Calculated properties

* KZnInSe$_{3}$ (space group P2$_{1}$/m): r2SCAN+rVV10 mean Bader charge (K) 0.82 e, mean Bader charge (Zn) 0.77 e, mean Bader charge (In) 1.25 e, mean Bader charge (Se) -0.95 e
* Mg$_{3}$N$_{2}$ (space group P6$_{3}$/mmc): DFT (r2SCAN) mean Bader charge (Mg) 1.66 e, mean Bader charge (N) -2.49 e
* Y3MgNi14 (space group R3m): DFT (r2SCAN) mean Bader charge (Y) 1.67 e, mean Bader charge (Mg) 1.56 e, mean Bader charge (Ni) -0.47 e
* CsBiCr$_{2}$O$_{8}$ (space group P$\bar{3}$): DFT (r2SCAN) mean Bader charge (Cs) 0.92 e, mean Bader charge (Bi) 2.18 e, mean Bader charge (Cr) 2.19 e, mean Bader charge (O) -0.94 e